{"compound": "MnPd2Ga", "space_group": "I4/mmm", "method": "PBEsol", "magnetic moment per atom [Bohr magnetons per atom]": 1.0}
{"compound": "tetragonal Au2Gd2Sn", "space_group": "P4/mbm", "method": "r2SCAN", "magnetic moment per atom [Bohr magnetons per atom]": 2.9}
{"compound": "rhombohedral AgAl4Co2", "space_group": "R-3m", "method": "MS0", "magnetic moment per atom [Bohr magnetons per atom]": 0.2}
{"compound": "monoclinic Fe3Mn2NiPt6", "space_group": "C2/m", "method": "HSE06", "remark": "not the ground state; doubtful: the cell isn't fully relaxed", "magnetic moment per atom [Bohr magnetons per atom]": 1.8}
{"compound": "Co2FePt", "system": "thin film exposing the (100) face, around 7 angstroms thick, outermost iron swapped out for ruthenium", "method": "HSE06", "magnetic moment per atom [Bohr magnetons per atom]": 1.8}
{"compound": "hexagonal Ge2Mn6P", "space_group": "P-62m", "system": "(10-10) facet, thickness t = 21.9 Å", "method": "r²SCAN+rVV10", "magnetic moment per atom [Bohr magnetons per atom]": 2.1}
{"compound": "Al4CoIr5", "system": "thin film exposing the (110) face, around 8 angstroms thick, outermost cobalt swapped out for nickel", "method": "r2SCAN", "magnetic moment per atom [Bohr magnetons per atom]": 0.2}
{"compound": "orthorhombic Co2Ge3RhSc3", "space_group": "Amm2", "system": "(010) facet, thickness t = 5.5 Å", "method": "HISS", "magnetic moment per atom [Bohr magnetons per atom]": 0.4}
{"compound": "cubic Al4CdMnO8", "space_group": "F-43m", "method": "LDA", "magnetic moment per atom [Bohr magnetons per atom]": 0.4}
{"compound": "GdZnAsO", "space_group": "P4/nmm", "system": "(100) surface, 7.9 Å film", "method": "r2SCAN", "magnetic moment per atom [Bohr magnetons per atom]": 1.8}
{"compound": "orthorhombic BaS3V", "space_group": "C2221", "system": "(110) facet, thickness t = 17.2 Å", "method": "PBEsol", "magnetic moment per atom [Bohr magnetons per atom]": 0.1}
{"compound": "tetragonal H4NpY", "space_group": "P4/mmm", "method": "r²SCAN+SOC", "magnetic moment per atom [Bohr magnetons per atom]": 0.6}
{"compound": "tetragonal Co3Cu", "space_group": "P4/mmm", "method": "MS-B86bl", "magnetic moment per atom [Bohr magnetons per atom]": 1.3}
{"compound": "monoclinic F6Ni2Sr", "space_group": "C2/m", "method": "DD-RSH-CAM", "magnetic moment per atom [Bohr magnetons per atom]": 0.4}
{"compound": "orthorhombic CuMoO4", "space_group": "Cmcm", "method": "rev-vdW-DF2", "magnetic moment per atom [Bohr magnetons per atom]": 0.2}
{"compound": "CoPt4Pd", "space_group": "P4/mmm", "method": "v2-sregTM", "magnetic moment per atom [Bohr magnetons per atom]": 0.6}